Calculated properties

FeCo3Ni2 (110) surface (C2/m, No. 12), 9.6 Å film | HSE06 (remark: doubtful: the run may have ended in a false, metastable or unconverged electronic or spin state) | work function: 4.40 eV
Sc6Te2Se (C2/m), (010) surface, 3.8 Å film | r²SCAN | work function: 2.94 eV
BaAl2Si2 (101) surface (I4/mmm, No. 139), 4.0 Å film | SOGGA | work function: 4.59 eV
Sc6PtSe2 (10-10) surface (P-62m, No. 189), 12.9 Å film | GGA-PBEsol | work function: 3.33 eV
Nb4CoAs (101) surface (P4/mcc, No. 124), 3.9 Å film | HSE06 | work function: 4.14 eV
In3Se (10-10) surface (R-3m, No. 166), 6.8 Å film | HSE06 | work function: 3.95 eV
Sc5SeS5 (P-1), (010) surface, 5.5 Å film | HSE06 | work function: 3.27 eV
MoPd12 (Im-3), (001) surface, 3.7 Å film | r²SCAN | work function: 4.67 eV
CsCl-type OsAl (110) surface, 8.5 Å film | HSE06 | work function: 4.88 eV
Y5RhAu4 (110) surface (P4/mmm, No. 123), 5.0 Å film | GGA-PBEsol | work function: 3.30 eV
MgLaZnIn (110) surface (F-43m, No. 216), 10.2 Å film | r²SCAN | work function: 3.75 eV
YTaGe (100) surface (P4/nmm, No. 129), 6.0 Å film | r²SCAN | work function: 3.78 eV